| Formula | Case | Functional | Remark | ⁶⁹Ga quadrupole coupling constant [MHz] |
|---|---|---|---|---|
| monoclinic gallium oxide | O–O complex (O_{i}–O_{i}), charge -1, spin 1/2, about Ci symmetry, nucleus: Ga with 5 O at 1.84 to 1.98 Å, 1.97 Å from the atom with the most spin, mean of 2 alike | PBEsol on HSE06 geometries | this charge is never the stable one; the sign means little, as η is near 1 | 21.8 |